Within HSE06 hybrid DFT, the complex formed by germanium at the gallium position and zinc at the gallium position (GeGa–ZnGa) in β-gallium oxide (ground-state configuration in each charge state) (remark: the supercell may bias an open shell's anisotropy; not checked against measurements) is found to have a formation enthalpy change ΔH$_{f}$ of the defect (q = +1, E$_{F}$ = E$_{VBM}$) at -1.5% hydrostatic volumetric strain of 53 meV, a formation enthalpy change ΔH$_{f}$ of the defect (q = +1, E$_{F}$ = E$_{VBM}$) at +1.5% hydrostatic volumetric strain of -55 meV, a strain-induced shift in formation energy under -2% in-plane biaxial strain on (001), q = +1, E$_{F}$ = E$_{VBM}$ of 154 meV, a strain-induced shift in formation energy under +2% in-plane biaxial strain on (001), q = +1, E$_{F}$ = E$_{VBM}$ of -106 meV, a formation energy change ΔE$_{form}$ at the VBM for defect charge +1 (uniaxial stress ∥ [100], -1% strain) of 46 meV and a formation energy change ΔE$_{form}$ at the VBM for defect charge +1 (uniaxial stress ∥ [100], +1% strain) of -47 meV.
Sulfur at the oxygen position (SO) in tetragonal rutile tin dioxide (overall spin moment 1 μB when the defect charge is +5, 0 μB when it is +4) was studied in r2SCAN meta-GGA (remark: one charge is never the lowest (negative U); the same atoms are lower as another defect; it has rearranged away from the named sites; an unsure charge correction; one charge would lose its carrier to a band; such values missed their lab check), where its effective harmonic phonon energy of the q = +5 potential energy curve in the +5/+4 configuration coordinate diagram equals 17 meV, its E(q = +4, R$_{eq}$ of q = +5) − E(q = +4, R$_{eq}$ of q = +4) equals 1.40 eV, its Huang–Rhys factor on the q = +4 potential energy surface, starting from the q = +5 structure equals 64 and its effective harmonic phonon energy of the q = +4 potential energy curve in the +5/+4 configuration coordinate diagram equals 18 meV.
a single Mo adatom at a close-packed step of V(110) was studied in transition-state theory on r²SCAN+rVV10 with PBEsol's prefactor (remark: this method missed its lab check on barriers; the adatom is metastable, as it's lower once it enters or rearranges the surface), where its hop-over (roll-over) step-descent rate per path at 25 °C equals 1.7e-20 s⁻¹, its hop-over (roll-over) step-descent rate per path at 100 °C equals 4.9e-14 s⁻¹, its hop-over (roll-over) step-descent rate per path at 250 °C equals 1.1e-06 s⁻¹ and its hop-over (roll-over) step-descent rate per path at 400 °C equals 0.014 s⁻¹.
Within RPBE//rev-vdW-DF2, the reaction NiCp(NO)* → Ni(NO)* + (Cp)* on Ni/Si-terminated NiSi(111) precovered with 5.2 Cl per nm² (lateral cell area: 1.16 nm²) (remark: the saddle has no imaginary mode on a rigid slab; the surface itself rearranges; the layer rearranges into a higher form than its reference, and a lower one may exist; the search may have missed a lower arrangement of the layer; a lower path may have been missed; DFT didn't follow the whole path) is found to have an apparent activation barrier, referenced to the gas-phase reactant of 2.46 eV.
Hf impurity at the (11-21) symmetric tilt boundary with [1-100] tilt axis in hexagonal close-packed Ru (solute on a boundary-plane Ru site, areal density one per 0.84 nm²) was studied in r2SCAN meta-GGA (remark: this method missed its lab check), where its solute segregation energy, referenced to a substitutional site in bulk Ru (negative values favour segregation) equals -0.31 eV.
Within optB86b-vdW on r²SCAN geometries, Mn in solid solution in Mo$_{3}$Al [Pm-3n, #223] (chemical-potential range limited by precipitation of the pure elements or by vacancies forming spontaneously, without other compounds as competing phases) (remark: the same calculation in r2SCAN missed its lab check; this route is in doubt) is found to have a Mo-rich equilibrium activation enthalpy of diffusion via V_Mo, with its most stable site as the zero of energy of 6.17 eV and an activation energy for Mo-vacancy-mediated diffusion at equilibrium under Al-rich conditions, referenced to the most stable site of 5.75 eV.
Within r²SCAN+rVV10, a single Al adatom at a B step (with a triangular microfacet), with Ni in every second site of its edge, of Al(111) (remark: this method missed its lab check on metal adatoms; the adatom is metastable, as it's lower once it enters or rearranges the surface; the clean slab's structure differs between functionals; the added element's arrangement is assumed) is found to have an adatom adsorption energy at the lower step edge, referenced to the isolated atom (negative if bound) of -3.701 eV.
Within HSE06 on r²SCAN geometries, 3C-SiC (F-43m) with V on 3.12% of the C sites (1.5×10²¹ cm⁻³) (periodic array of neutral dopants, at the undoped r2SCAN lattice, site symmetry 3m, no spin-orbit coupling) (remark: not checked against measurements; the valence band edge is ill-defined) is found to have a theoretical average energy above E$_{V}$ of the second-lowest majority-spin defect band in the gap of 1.37 eV, a theoretical second-lowest majority-spin gap impurity band minimum relative to the VBM of 1.09 eV, a theoretical upper edge of the second-lowest majority-channel impurity band within the gap, above the valence-band edge of 1.53 eV, a filling of the second-lowest spin-majority impurity band within the gap of 100 %, a V character of the second-lowest majority-spin impurity band in the band gap of 62 % and a 2nd-lowest majority-spin in-gap IB weight on V's neighbors of 7 %.
gaseous Cr(CO)5(CNMe) (name: pentacarbonyl(methyl isocyanide)chromium) was studied in G0W0@ωB97X-D3(BJ)//ωB97X-D3(BJ) (remark: not checked against measurements), where its E$_{B}$ of occupied level 7 (numbered from the HOMO, degenerate levels grouped) equals 15.1 eV, its E$_{B}$ of occupied level 8 (numbered from the HOMO, degenerate levels grouped) equals 15.6 eV, its E$_{B}$ of occupied level 9 (numbered from the HOMO, degenerate levels grouped) equals 16.4 eV, its E$_{B}$ of occupied level 10 (numbered from the HOMO, degenerate levels grouped) equals 16.8 eV, its E$_{B}$ of occupied level 11 (numbered from the HOMO, degenerate levels grouped) equals 18.3 eV and its E$_{B}$ of occupied level 12 (numbered from the HOMO, degenerate levels grouped) equals 18.9 eV.
the elementary step SiH$_{2}$OC(CH$_{3}$)(CHC(CH$_{3}$)(O))(ads) → acac(ads) + SiH$_{2}$(ads) on the Rh(100) surface (acac: acetylacetonate) was studied in rev-vdW-DF2 (remark: this method missed its lab check; the saddle is mainly another motion than the bond's breaking; a reactant or product has no intact minimum; further bonds break past the saddle), where its energy barrier for the surface reaction from the adsorbed initial state equals 0.07 eV.
Within PBE0-D3(BJ) on r²SCAN+rVV10 geometries, the reaction Si-Si + CH3OH → Si-OCH3 + H-Si of one molecule with one Si-Si bond in amorphous hydrogenated silicon with 10 at.% hydrogen content (simulated as H$_{12}$Si$_{108}$) (for a typical Si–Si bond of 2.36 Å, with 4 Si neighbors on the attacked atom and 4 on the leaving atom, whose other bonds make angles of 88°, 102° and 111° with this bond) (remark: a learned potential made the glass) is found to have a theoretical band gap E$_{g}$ at Γ of the pristine host (no molecule present) of 2.23 eV, a theoretical cell bandgap at the Γ point with the molecule adjacent, prior to reaction of 2.23 eV and a theoretical supercell band gap at Γ in the product state of 2.17 eV.
Within r²SCAN on r²SCAN+rVV10 geometries, an m-HfO$_{2}$ (-111) slab in vacuum (P21/c, 6 cation layers) (La-doped in the first subsurface cation layer, 2 La on Hf sites and 1 oxygen vacancy per 44 Å², unpassivated) (remark: the same calculation in r2SCAN+rVV10 missed its lab check; includes a move of the O vacancy to the surface) is found to have a La segregation energy with respect to the middle of the slab (negative values favour segregation) of -0.304 eV per La.
Within rev-vdW-DF2, the reaction Ti(CH3CH(CH3)O)4(g) + 1/2 [AlI3]2(g) + 3/2 H2(g) → TiAl(s) + 2 CH3CH(CH3)OH(g) + 2 CH3C(CH3)O(g) + 3 HI(g) (remark: this method missed its lab check, putting depositions too far uphill) is found to have a ΔE$_{elec}$ of reaction of 8.15 eV, a ΔG at 200 °C with each gas at 1 bar of 4.76 eV, a ΔG at 300 °C with each gas at 1 bar of 4.12 eV and a ΔG at 400 °C with each gas at 1 bar of 3.49 eV.
the gas-phase dissociative electron attachment e⁻ + LaH(NEtMe)2 → LaH(NEtMe)⁻ + NEtMe was studied in PBE0-D3(BJ)//ωB97X-D3(BJ) (remark: not checked against measurements), where its thermochemical onset at 0 K equals 2.84 eV.
the reaction CH3CH(CH3)OH* → CH3CH(CH3)O* + H* on Ir(111) precovered with 7.8 Cl per nm² (1.03 nm² cell) was studied in optB88-vdW//rev-vdW-DF2 (remark: the same calculation in rev-vdW-DF2 missed its lab check on clean surfaces' barriers; the barrier may be too high, as the path starts above the reactants' lowest state; the search may have missed a lower arrangement of the layer), where its apparent activation barrier, referenced to the gas-phase reactant equals 0.70 eV and its E$_{TS}$(covered) − E$_{TS}$(clean), both relative to the gas phase equals 0.86 eV.
A Zn atom (bonded to 4 O; 2.52 Å from the defect) at interstitial H (charge +1; as a hydroxyl; nearest metals Zn at 2.4 Å, Ga at 2.5 Å, Zn at 2.5 Å, In at 2.9 Å and In at 3.1 Å) in amorphous In-Ga-Zn oxide (In:Ga:Zn = 3:2:1) was studied in r2SCAN meta-GGA (remark: such values missed their lab check; a learned potential made the glass), where its ⁶⁷Zn NQCC (C_Q) equals 14.1 MHz and its quadrupolar asymmetry parameter η$_{Q}$ equals 0.85.